Computed values

Crystal, Space group, Theory, Energy offset between the first and second valence bands [eV]
Sr3GaSb3, Cmce, r2SCAN+rVV10, 0.00
Tl₂PbSe₂O₈, R-3m, r2SCAN+rVV10, 0.24
RaTi(BO3)2, R-3m, r2SCAN meta-GGA, 0.35
C₁₃H₁₀BrN₃O₃, P-1, r2SCAN+rVV10, 0.06
Mg₃SrCl₈, R-3m, r2SCAN+rVV10, 0.00
CaKGeCl₅, C2/c, r2SCAN+rVV10, 0.08
lanthanum dititanate pyrochlore, -, r2SCAN meta-GGA, 0.00
CsGeI3, R3m, r2SCAN+rVV10, 1.27
calciotantite (Ta₄CaO₁₁), -, r2SCAN meta-GGA, 0.00
CaCs₂Br₄, I4/mmm, r2SCAN+rVV10, 0.00
Cs₄SiS₄, P4₂/nmc, r2SCAN+rVV10, 0.00
PbZnP₁₄, Pnma, r2SCAN meta-GGA, 0.07
PuFr₂O₅, P4/mmm, r2SCAN+rVV10, 0.00
RbCl₄F, C2/c, r2SCAN+rVV10, 0.00
AcHoO₃, Pnma, r2SCAN meta-GGA, 0.00
HgMgPbF₆, P-31c, r2SCAN meta-GGA, 0.35
Y(CO3)(OH), P212121, r2SCAN meta-GGA, 0.00
Au₂Rb₄O, I4/mmm, r2SCAN meta-GGA, 0.00
PaAlBa₂O₆, Fm-3m, r2SCAN meta-GGA, 0.00
LaAcB₂O₆, C2/c, r2SCAN meta-GGA, 0.45
CaFr₂I₂Cl₂, I4/mmm, r2SCAN+rVV10, 0.00
Be₂YCsF₈, R32, r2SCAN meta-GGA, 0.00
La₂H₂I₃Cl, P3m1, r2SCAN+rVV10, 0.11
Sr(PF₆)₂ (strontium hexafluorophosphate), P-4m2, r2SCAN+rVV10, 0.00